Simulation summary

Compound & Symmetry & Method & Remark & Result \\
\hline
NiCu$_{2}$Al & F$\bar{4}$3m & vdW-DF-C09 & without LO-TO splitting & top zone-centre optical mode 341 cm-1 \\
Ir$_{2}$PdIn$_{3}$ & P4/mmm & HSE06 hybrid DFT & - & calculated band gap 0.00 eV \\
CdInPTe & R3m & DFT-LDA & - & minimum optical phonon frequency ω$_{min}$ at the Γ point (imaginary modes negative) 35.80 cm-1 \\
Na$_{2}$BaSnO$_{4}$ & I$\bar{4}$2m & r2SCAN+D3(BJ) & - & direction-averaged optical dielectric constant 3.284; polarization-averaged long-wavelength refractive index 1.812; birefringence (n$_{e}$ − n$_{o}$) 0.017 \\